{"formula": "AuBa₂P", "sg": "P2₁/m, No. 11", "xc": "hybrid DFT (HSE06)", "calculated VBM–CBM gap [eV]": 1.05}
{"formula": "MgRb₂Cl₄", "sg": "Pnma, No. 62", "xc": "DD-r2SCANH with spin-orbit coupling", "difference between the lowest direct and fundamental band gaps (E_dir − E_g) in DD-r2SCANH [eV]": 0.03}
{"formula": "selenious anhydride (SeO₂)", "sg": "P2₁2₁2₁, No. 19", "case": "(101) surface plane", "xc": "r2SCAN+rVV10", "surface energy γ [J/m^2]": 0.26}
{"formula": "Ca4PbTe5", "sg": "R-3m", "xc": "hybrid DFT (HSE06)", "calculated minimum direct band gap [eV]": 2.42}
{"formula": "Ga₂Cd₂TlK₃Rb₂Se₈", "sg": "P2₁, No. 4", "xc": "DFT (r2SCAN)", "compression modulus [GPa]": 18}
{"formula": "InCdMgAsSe₂", "sg": "P6₃mc, No. 186", "xc": "ensemble Monte Carlo (on r2SCAN's valleys corrected by HSE06)", "transient electron drift velocity averaged over the initial 50 nm at 100 kV/cm [10⁷ cm/s]": 4.42, "electron drift velocity at 100 kV/cm [10⁷ cm/s]": 0.91}
{"formula": "OsScGe", "sg": "P6̄2m, No. 189", "xc": "DFT (PBEsol)", "ΔH_f [eV atom⁻¹]": -0.67}
{"formula": "GeSi2N4", "sg": "Fd-3m", "xc": "DFT (r2SCAN)", "density ρ [g/cm3]": 5.00, "E_hull (compound itself excluded from the hull) [meV per atom]": 99, "cohesive energy of the solid [eV atom⁻¹]": 5.42}
{"formula": "InMgLa₆", "sg": "Fm3̄m, No. 225", "case": "spin-orbit: if heavy", "xc": "linear response in r2SCAN", "total EPC strength": 1.87}
{"formula": "PtTe4", "sg": "P4/m", "xc": "r2SCAN, for the best-conducting or the mean polarisation", "first plasmon energy E_p (best-conducting or mean polarisation) [eV]": 5.87}
{"formula": "Y₃CaO₂N₂", "sg": "P3m1, No. 156", "xc": "r2SCAN, from the optical spectrum", "intraband plasma frequency [eV]": 1.80}
{"formula": "(101̄1)-oriented Pb₄AsP₃ surface", "sg": "R3̄, No. 148", "xc": "r2SCAN+rVV10", "surface energy γ [J/m^2]": 0.50}
{"formula": "CdTe₃", "sg": "I4/mcm, No. 140", "xc": "r2SCAN+rVV10", "cell volume per atom [Å³/atom]": 31.2}
{"formula": "(101̄1)-oriented GaNi₉Co₆ surface", "sg": "R3̄m, No. 166", "xc": "DFT (r2SCAN)", "surface energy γ [J/m^2]": 2.29}
{"formula": "InZn₂OF₅", "sg": "Pmn2₁, No. 31", "xc": "r2SCAN+rVV10", "net magnetic moment μ [μ_B/atom]": 0.00}
{"formula": "(110)-oriented Ni₃Hg₂O₈ surface", "sg": "C2/m, No. 12", "case": "no spin", "xc": "r2SCAN+U", "surface energy γ [J/m^2]": 1.16}
{"formula": "AgAlTe2", "sg": "P-4m2", "case": "carriers: holes", "xc": "PBEsol, with HSE06's band energies", "μ_p along the axis of maximum hole mobility, from full matrix elements [cm² V⁻¹ s⁻¹]": 370, "in-plane hole mobility (ab plane of a tetragonal, trigonal or hexagonal crystal) [cm² V⁻¹ s⁻¹]": 370, "mobility of holes in the c direction for tetragonal, trigonal or hexagonal symmetry [cm² V⁻¹ s⁻¹]": 240, "μ(m*_DOS/m_0)^(3/2) for holes [cm² V⁻¹ s⁻¹]": 67, "momentum relaxation time τ_m for holes [fs]": 80, "thermopower magnitude at a hole density of 10¹⁸ cm⁻³ from the same model [μV K⁻¹]": 330}
{"formula": "Y₂SeS₂", "sg": "P3̄m1, No. 164", "case": "carriers: holes", "xc": "PBEsol, with HSE06's band energies", "μ_p along the axis of maximum hole mobility, from full matrix elements [cm² V⁻¹ s⁻¹]": 80, "in-plane hole mobility (ab plane of a tetragonal, trigonal or hexagonal crystal) [cm² V⁻¹ s⁻¹]": 58, "mobility of holes in the c direction for tetragonal, trigonal or hexagonal symmetry [cm² V⁻¹ s⁻¹]": 80, "μ(m*_DOS/m_0)^(3/2) for holes [cm² V⁻¹ s⁻¹]": 17, "momentum relaxation time τ_m for holes [fs]": 16, "thermopower magnitude at a hole density of 10¹⁸ cm⁻³ from the same model [μV K⁻¹]": 340}
{"formula": "AgGeO₅As", "sg": "Pna2₁, No. 33", "xc": "r2SCAN+rVV10", "density ρ [g/cm3]": 5.59, "cohesive energy of the solid [eV atom⁻¹]": 4.39}
{"formula": "(110)-oriented rutile platinic oxide surface", "xc": "DFT (r2SCAN)", "work function φ [eV]": 6.93}
{"formula": "Sc₂NaS₃", "sg": "P3̄m1, No. 164", "xc": "r2SCAN+rVV10", "density ρ [g/cm3]": 3.05, "E_hull (compound itself excluded from the hull) [meV per atom]": 2, "cohesive energy of the solid [eV atom⁻¹]": 5.21, "DOS at the Fermi level [per eV per atom]": 0.27}
{"formula": "(101̄)-oriented GeSiB₅ surface", "sg": "C2, No. 5", "xc": "r2SCAN+rVV10", "surface energy γ [J/m^2]": 2.29}
{"formula": "CrAl₁₈Y₉Ca₃SiO₄₈", "sg": "P1, No. 1", "xc": "r2SCAN+U", "calculated Kane energy E_P of the lowest direct interband transition [eV]": 0.01, "calculated optical absorption edge minus bandgap [eV]": 0.06, "birefringence at 589 nm": 0.035, "real part of the complex refractive index at 589 nm": 1.85}
{"formula": "Mg₃BaGeN₄", "sg": "Cm, No. 8", "xc": "DFT (r2SCAN)", "cell volume per atom [Å³/atom]": 13.7}